Within r²SCAN+SOC, electron carriers in rhombohedral InSbSe2 [R-3m] (remark: The undoped crystal's own electrons and holes change the coefficient by 10 μV/K or more up to 10²⁰ per cm³ at 300 K, up to 10²⁰ at 600 K and up to 10²⁰ at 900 K, and the second set's often at heavier doping and lower temperature too. Those values, of which some even have their sign reversed, hang on the overlap, and on giving electrons and holes the same relaxation time. r2SCAN can close a real gap. HSE06 gives these bands no gap) is found to have a peak relaxation-time-normalized power factor at 900 K with S at least 100 μV K⁻¹ in absolute value of 97 ×10¹⁰ W/(m K² s).